DFT results

Within rev-vdW-DF2, the band of the symmetric Ru-C stretch of CH3 bonded to three Ru (one mode per cell) at the reacting site before the step Me* → CH2* + H* (earlier: Me is adsorbed alone) on Ru(0001) with no preadsorbed species (lateral cell size 1.0 nm²) (remark: such values missed their lab check in r2SCAN+rVV10) is found to have a harmonic frequency ω of 385 cm^-1.
Within transition-state theory on ωB97M-V//r²SCAN+rVV10, the reaction AsH2* → AsH* + H* (decomposition of an adsorbed fragment; the group's H moves to a surface P atom that is three or more bonds from its site) at two bonded surface atoms (In-AsH2 and P-H) on otherwise adsorbate-free InP(110) surface (1.47 nm² slab cell) (remark: r2SCAN+rVV10 missed its lab check on barriers) is found to have a base-10 logarithm of the barrier-crossing rate constant in s⁻¹ at 400 °C of -0.2, a base-10 logarithm of the barrier-crossing rate constant in s⁻¹ at 550 °C of 2.0 and a base-10 logarithm of the barrier-crossing rate constant in s⁻¹ at 700 °C of 3.5.
Cl_i near the a-Al2O3/a-InGaZnO4 interface (0.9 Å into the amorphous InGaZnO4 from interface 1, bonded to 1 Ga + 1 Zn at charge +1, bonded to 1 Ga + 1 Zn at charge -1, Fermi level at the VBM of amorphous InGaZnO4, against Cl2 molecules) was studied in r²SCAN (remark: one site in one model; includes a wider rearrangement of the stack; the defect moves or rebonds away from this site; not converged with the cell's size; not checked against measurements), where its defect formation energy in charge state -1 equals 0.35 eV.
Within DD-RSH-CAM, W at the Zn position in MgZnO2 in Pmc2_1 (alloy with an ordered atomic arrangement) is found to have a dNN(W–O) at q = +1 of 1.93 angstrom, a magnitude of the W displacement from its lattice site for defect charge +1 of 0.33 angstrom, a dNN(W–O) at q = 0 of 1.79 angstrom and a magnitude of the W displacement from its lattice site for defect charge 0 of 0.41 angstrom.
Within r²SCAN ΔSCF on r²SCAN+rVV10 geometries, a Si atom (bonded to 3 H and Si; 1.5 Å above the adsorbate-free surface's top heavy atom) of intact adsorbed Si2H6 on fluorinated monoclinic HfO2(-111) with a surface F density of 18.3 × 10¹⁴ cm⁻² (adsorbed at a surface density of 0.76 × 10¹⁴ per cm²) (remark: not checked against measurements; the surface is metastable, as it has a lower form) is found to have a Si 2p3/2 binding energy shift relative to Si bonded to 3 H and Si in gas-phase Si2H6 of 0.05 eV, an initial-state Si 2p3/2 CLS vs. Si with 3 H and one Si as nearest neighbors in Si2H6 vapor of 1.20 eV and a Si 2p3/2 BE shift due to final-state effects (ref. Si bound to 3 H and Si in Si2H6 vapour) of -1.15 eV.
SiC in F-43m (in biaxial tension in (110), equal strains in the plane, free along its normal) was studied in r²SCAN, where its elastic strain energy per atom under a biaxial strain of 12% equals 426.4 meV atom⁻¹, its elastic strain energy per atom under a biaxial strain of 14% equals 553.0 meV atom⁻¹, its elastic strain energy per atom under a biaxial strain of 16% equals 687.0 meV atom⁻¹, its elastic strain energy per atom under a biaxial strain of 18% equals 825.1 meV atom⁻¹, its elastic strain energy per atom under a biaxial strain of 20% equals 964.5 meV atom⁻¹ and its elastic strain energy per atom under a biaxial strain of 22% equals 1102.1 meV atom⁻¹.
the scission of the Si-N bond of Si(NH2)2(OH)-NHSiH3 (a Si3N4 model cluster) by OH⁻ in aqueous solution (plus 6 explicit H2O, etchant conc. 1 M, proceeding associatively) was studied in ωB97M-V/C-PCM//B3LYP-D4 (remark: this method missed its lab check), where its complexation free energy at 25 °C (reactant complex minus separated reactants) equals 9.4 kJ mol⁻¹, its G(TS1) − G(separated reactants) for Si–O bond formation with H transfer at 25 °C equals 59.2 kJ mol⁻¹, its ΔG of the first intermediate (adduct) vs. separated reactants at 25 °C equals 29.7 kJ mol⁻¹, its G_rel of the 2nd TS (H transfer, 25 °C, reference: reactants at infinite separation) equals 52.6 kJ mol⁻¹, its ΔG(separated reactants → adduct Int2) at 25 °C equals 13.9 kJ mol⁻¹ and its G_rel of the 3rd intermediate (adduct, T = 25 °C, zero at isolated reactants) equals 3.2 kJ mol⁻¹.
Within RPBE ΔSCF on r²SCAN+rVV10 geometries, a surface Ta atom (bonded to 4 N, and to O and C of the adsorbate; 0.5 Å below the adsorbate-free surface's top heavy atom; one of 2 alike) beside intact adsorbed CO2 on clean, distorted cubic TaN(100) surface (adsorbed at a surface density of 0.65 × 10¹⁴ per cm²) (remark: its lab check passed, but had no case like this; the thin slab distorts; the surface is metastable, as it has a lower form; the slab is probably too thin, so it may be 0.4 eV off; a bond of the surface opens) is found to have a binding energy offset of the tantalum 4f7/2 photoemission peak from the substrate's own peak of -0.23 eV.
Ni at the Ti position in rutile (TiO2) (total magnetic moment 1 μB for q = +1 and 0 μB for q = 0) was studied in HISS (remark: one charge is never the lowest (negative U); the spin is unsure; the same atoms are lower as another defect; depends on the cell's size; the host itself traps this carrier about as well; this method missed its lab check), where its (+1/0) charge transition level above the VBM equals 0.87 eV and its (+1/0) charge transition level below the CBM equals 3.28 eV.
H diffusion along the Σ7 (321)[-111] symmetric tilt grain boundary in bcc Mo was studied in RPBE (remark: the same calculation in r2SCAN missed its lab check), where its segregation energy from the Mo lattice interior, most stable bulk site as reference (negative = stable segregation) equals -0.76 eV.
A Zn atom (bonded to 3 O; to 4 O without the defect; 2.93 Å from the defect) at an O vacancy (charge +2; the missing O was bonded to 1 Ga and 2 Zn; nearest metals Ga at 2.3 Å, Zn at 2.4 Å, Zn at 2.9 Å, Ga at 2.9 Å and Ga at 3.1 Å) in amorphous Ga-Zn oxide (Ga:Zn = 1:1) was studied in LAK on r²SCAN geometries (remark: such values missed their lab check; a learned potential made the glass), where its nuclear quadrupole coupling constant C_Q of ⁶⁷Zn equals 49.9 MHz.
An O atom (bonded to 2 Ga and 2 Zn; 3.77 Å from the defect) at an O vacancy (charge +2; the missing O was bonded to 2 Ga and 1 Zn; nearest metals Zn at 1.9 Å, Ga at 1.9 Å, Ga at 3.0 Å, Zn at 3.3 Å and Ga at 3.5 Å) in gallium zinc oxide (amorphous, 2 Ga per 1 Zn) was studied in r²SCAN (remark: such values missed their lab check; a learned potential made the glass), where its C_Q (e²qQ/h) of ¹⁷O equals -2.34 MHz and its electric-field-gradient (EFG) asymmetry η equals 0.75.
The reaction Cl(g) → Cl(surface) on initially bare Si(111), with adatoms and rest atoms (2×2), after adsorbing 2.6 Cl per nm² (1.53 nm² cell) was studied in rev-vdW-DF2//r²SCAN+rVV10 (remark: r2SCAN+rVV10 missed its lab check on metals; a rebuilt layer, which a real surface needn't reach), where its average reaction energy from zero to this coverage equals -4.05 eV.
Within LAK on r²SCAN+rVV10 geometries, 2H-MoS2:P (P63/mmc, [P] = 5.8×10²⁰ cm⁻³, 1.56% of S sites) (ordered uncharged dopants in a bulk layered crystal, r2SCAN+rVV10-optimized lattice of the undoped material, spin-orbit effects ignored) (remark: the same calculation in HSE06 missed its lab check) is found to have a computed Eg(charged) − Eg(neutral) for the undoped host with as many holes in jellium of 0.003 eV, an optical effective mass of the undoped host with the same number of holes in a jellium background of 0.838 mₑ and an unscreened plasma energy of the pristine host with as many holes and a uniform compensating background charge of 0.974 eV.
Within RPBE, Mn substituting for Al at the Σ9 (221)[1-10] symmetric tilt grain boundary in CsCl-type NiAl (1.35 solute atoms per nm²) (remark: not checked against measurements; a lower structure may exist) is found to have a segregation energy at the most favourable site relative to the corresponding bulk NiAl site, negative if bound of -0.13 eV.
An added O atom (bonded to 2 Si at 1.58 to 1.63 Å with an angle of 151°; 3.1 Å into the amorphous SiO2 from the SiO2/HfO2 interface nearest the channel's upper face) at interstitial O (charge -2; 3.1 Å into the amorphous SiO2 from the SiO2/HfO2 interface nearest the channel's upper face) in a stack of HfO2/SiO2/Si(001) was studied in r²SCAN ΔSCF on HSE06 geometries (remark: atoms' shifts narrowly missed their lab check; one small model of the interface; includes a wider rearrangement of the stack; atoms move off their sites), where its O 1s CLS vs. the average BE in the interior of the defect-free a-SiO2 layer atop the channel equals -0.43 eV.
The band of the wag of NH2 bonded to Hf and Si (mixed with the Si-N stretch of NH2 bonded to Hf and Si; the 2nd highest in wavenumber of 3 such; one mode per cell) at the reacting site after the step N-HfCl3* + N2H4 → N-HfCl2(NHNH2)* + HCl (earlier: HfCl4 binds at N-H and loses Cl as HCl) on β-Si3N4(0001) with 6.0 NH2 and 6.0 NH per nm² (1.5 nm² cell) was studied in r²SCAN+rVV10 (remark: the product may have lower forms), where its relative weight of the specified vibration in the band equals 65 %.
Cl at the O position neighboring N at the O position in beta-Ga2O3 (charge +1, spin 1/2, on the O site with 3 Ga at a mean 1.91 Å and the O site with 3 Ga at a mean 1.87 Å, about C1 symmetry, nucleus: Ga with 1 N at 1.93 Å, 4 O at 1.93 to 2.12 Å and 1 Cl at 2.41 Å, 1.93 Å from the atom with the most spin) was studied in DD-PBE0 on HSE06 geometries (remark: the isotropic part lacks core polarization), where its isotropic hf interaction constant a of ⁶⁹Ga equals -128 MHz and its Ga-69 dipolar hyperfine constant A_dip (A∥ = A_iso + 2A_dip) equals 2.02 MHz.
A hydroxyl's O at interstitial H (charge +1) in amorphous In-Ga-Zn oxide (In:Ga:Zn = 1:3:6) was studied in r²SCAN with half a core hole (remark: such values missed their lab check; a learned potential made the glass; some sites aren't minima in HSE06; some sites include a lasting rearrangement of the glass), where its 1-standard-deviation spread in the center of gravity of the O K-edge absorption spectrum over 31 sites equals 0.27 eV, its centroid of the O K-edge X-ray absorption spectrum from 528 to 548 eV, broadened by 1 eV, aligned to the experimental peak of ZnO and averaged over the 7 O sites coordinated by 1 Ga and 1 Zn equals 540.30 eV, its centroid of the O K-edge X-ray absorption spectrum from 528 to 548 eV, broadened by 1 eV, aligned to the experimental peak of ZnO and averaged over the 3 O sites coordinated by 1 Ga and 2 Zn equals 540.39 eV, its centroid of the O K-edge X-ray absorption spectrum from 528 to 548 eV, broadened by 1 eV, aligned to the experimental peak of ZnO and averaged over the 3 O sites coordinated by 1 In and 1 Zn equals 540.01 eV, its centroid of the O K-edge X-ray absorption spectrum from 528 to 548 eV, broadened by 1 eV, aligned to the experimental peak of ZnO and averaged over the 6 O sites coordinated by 1 In and 2 Zn equals 540.02 eV and its 8-site mean of the normalised first moment M1/M0 of the O K-edge XAS for absorbers bonded to 3 Zn (528–548 eV integration window, 1 eV broadening, calibrated against the measured ZnO peak) equals 540.27 eV.
The band of the antisymmetric deformation of CH3 bonded to Ir (mixed with the antisymmetric deformation of CH3 bonded to Pt; 2 modes per cell) at the reacting site after the step Pt(MeCp)Me3 → Pt(MeCp)Me2* + Me* on Ir(111) with no preadsorbed species (lateral cell size 1.0 nm²) was studied in rev-vdW-DF2 (remark: not checked against measurements; other bonds also changed, which the equation doesn't show; the product may have lower forms), where its IR intensity per cell from the dynamic dipole normal to the surface equals 0.8 km/mol.
The etch step (*O)3Si(OH) + HF(g) + H2O(g) → (*O)2SiF(OH) + *OH + H2O(g) (HF breaking the Si-O back bond, with H2O as the proton's relay) on amorphous SiO2 with 2.1 OSiMe3 and 2.1 OH per nm² (at the Si that starts bonded to O at 1.60, O at 1.61, O at 1.62 and O at 1.65 Å, whose 1.61 Å bond breaks, 1.45 nm² cell) was studied in RPBE//r²SCAN+rVV10 (remark: not checked against measurements; one patch of a glass that a learned potential made; one site of one small amorphous model; the product is barely a minimum), where its reaction energy ΔEr (free reactants to adsorbed products, desorption excluded) equals 1.25 eV.
Within r²SCAN, an O atom (bonded to 3 Ga; 3.99 Å from the defect) (the higher in shift of 2 such) at interstitial H (charge +1; as a hydroxyl; nearest metals Ga at 2.3 Å, Ga at 2.4 Å, Ga at 2.5 Å, Ga at 2.6 Å and Ga at 3.4 Å) in amorphous Ga-Zn oxide (Ga:Zn = 5:1) (remark: not checked against measurements; a learned potential made the glass; includes a lasting rearrangement of the glass; without the cell's charged background, about 0.2 eV higher per unit of positive charge; with the core hole its sign may differ) is found to have an O 1s XPS binding energy shift (initial-state approximation) referenced to the mean of all O sites in the defect-free film of 0.17 eV and an O 1s binding energy shift in the initial-state approximation, relative to the same atom without the defect of 0.17 eV.
Si–Si bond scission by aqueous HF2⁻ in SiF3-Si(SiH3)2GeH3 (SiGe cluster model) (plus 3 explicit H2O, etchant conc. 1 M, proceeding associatively) was studied in ωB97M-V/C-PCM//B3LYP-D4 (remark: this method missed its lab check; the change with temperature is unreliable), where its log₁₀(k_TST/s⁻¹) per bond (80 °C, [etchant] = 1 M) equals 6.6.
Within r²SCAN+rVV10, cubic zinc-blende ZnO with Al substituted on 8.33% of the cation sites and 4.17% of the cation sites left vacant for charge compensation (stress-free, Zn42Al4O48 SQS supercell, one configuration) is found to have an effective coordination number of Zn of 3.9, a mean bond length at Zn sites of 1.962 angstrom, an effective coordination number of Al of 3.9, a mean bond length at Al sites of 1.776 angstrom, an effective coordination number of O of 3.7 and a mean bond length at O sites of 1.936 angstrom.
the gas-phase ligand-exchange reaction MoOCl4 + In(CH3)3 → MoO(CH3)Cl3 + In(CH3)2Cl was studied in ωB97M-V//ωB97X-D3(BJ), where its Eckart tunnelling factor κ at 100 °C for the highest TS equals 1, its Eckart tunnelling factor κ at 200 °C for the highest TS equals 1, its Eckart tunnelling factor κ at 300 °C for the highest TS equals 1 and its Eckart tunnelling factor κ at 400 °C for the highest TS equals 1.
A Be-vacancy complex in diamond (C) (charge -3, spin 1/2, about Cs symmetry, nucleus: C with 3 C at 1.49 to 1.52 Å, with the most spin, mean of 2 alike) was studied in r²SCAN on HSE06 geometries (remark: in a test radical the isotropic part was over 25% off the all-electron value), where its ¹³C Fermi contact term a equals 209 MHz and its dipolar part of the ¹³C hyperfine interaction, (A∥ − A_iso)/2 equals 37.0 MHz.
an M-phase (P21/c) ZrO2 (-111) film with 6 layers of metal ions and vacuum on both sides (with 2 H2O taken up on each face, doped with 2 N for O and 1 O vacancy per 44 Å² cell, dopants in the second cation layer) was studied in LDA on r²SCAN+rVV10 geometries (remark: not checked against measurements), where its energy to dissolve nitrogen, consuming NH3 and producing H2O equals 3.075 eV per N.
One impact of a neutral 15 eV Ar atom on bare TiN(100) surface (normal incidence (polar angle 0°), impact parameter 0.1 Å to the highest atom (N), 0.10 Å to top N and 0.10 Å to Ti 2.2 Å below the top, slab temperature 0 K, depths below the host's topmost atom, negative above) was studied in r²SCAN molecular dynamics (remark: one trajectory, not a mean), where its projectile kinetic energy at 1.3 fs equals 15.02 eV, its projectile kinetic energy at 8.9 fs equals 14.87 eV, its projectile kinetic energy at 16.7 fs equals 13.80 eV, its projectile kinetic energy at 25.2 fs equals 8.53 eV, its projectile kinetic energy at 44.6 fs equals 0.05 eV and its projectile kinetic energy at 47.2 fs equals 0.24 eV.
Bi-substituted Si3Ge (P-4m2, 3.12% of Ge atoms replaced, dopant density 3.8×10²⁰ cm⁻³) (ordered alloy, periodic dopants in charge state q = 0, undoped lattice parameters from r2SCAN) was studied in r²SCAN (remark: not checked against measurements; rough, as the carriers share unlike valleys), where its mean lattice strain Δa/a on cell relaxation equals 0.149 %, its c-axis strain εc for an unconstrained cell equals 0.242 %, its eigenstrain perpendicular to the c axis equals 0.103 %, its fractional lattice constant change divided by dopant number density equals 3.96 Å3 and its computed lattice-strain contribution to the doping-induced band gap change equals 0.003 eV.
the aqueous cleavage of the Sc-N bond of Sc(OH)2(H2O)-NHSc(OH)2(H2O) (a cluster model of ScN) by acid hydrolysis with H3O⁺ (3 further explicit waters, etchant at 1 mol/L, hydrolysis) was studied in ωB97M-V/C-PCM//B3LYP-D4 (remark: this method missed its lab check; includes the metal's uptake of water; the metal may hold too few waters; forms with a further bridge, which can be much lower, were left out), where its complexation free energy at 25 °C (reactant complex minus separated reactants) equals -154.5 kJ mol⁻¹, its Gibbs energy of the transition state relative to the separated reactants (Sc-N breaks and 2 H transfers, 25 °C) equals -101.4 kJ/mol and its Gibbs free energy change from the separated reactants to the product complex at 25 °C equals -206.8 kJ mol⁻¹.
Within PBE0-D3(BJ)//ωB97X-D3(BJ), the gas-phase protolysis Pt(CH3O)(CH3)(cod) + CH3OH → Pt(CH3O)2(cod) + CH4 (cod: 1,5-cyclooctadiene) (remark: the same calculation in ωB97M-V missed its lab check on activation energies) is found to have an enthalpy of activation at 298 K (singlet pathway, from separated reactants) of 150.8 kJ mol⁻¹.
An O atom (bonded to 2 In and 1 Ga; 3.27 Å from the defect) at an O vacancy (charge 0; the missing O was bonded to 1 In and 2 Ga; nearest metals Ga at 1.2 Å, In at 2.2 Å, Ga at 2.6 Å, Ga at 2.8 Å and Ga at 3.5 Å) in indium gallium oxide (amorphous, 1 In per 2 Ga) was studied in HSE06 on r²SCAN geometries (remark: such values missed their lab check; a learned potential made the glass; the sign means little, as η is near 1), where its C_Q (e²qQ/h) of ¹⁷O equals 4.47 MHz.